Crystal  Space group  measured  Theory  Incompressibility [GPa]
rhombohedral Al1 Ga2 O6 Sc1  #146  -  GGA-PBEsol  211
InGaSb2  Cm  -  PET-OMat-S (machine-learned potential)  45
monoclinic ordered Cd<sub>0.8</sub>Zn<sub>0.2</sub>S  #8  -  PET-OMAD-S (machine-learned potential)  62
monoclinic Ga5 In1 P3 Sb3  #6  -  PET-OMat-S (machine-learned potential)  54
monoclinic Al2 Li2 S3 Se1  #6  -  MACE-MPA-0 (machine-learned potential)  38
cubic Co7 Si6 Zr4  #229  -  GGA-PBEsol  196
VWN2  Imm2  -  GGA-PBEsol  386
rock-salt NbC  Fm-3m  bulk modulus = 296 GPa  GGA-PBE  301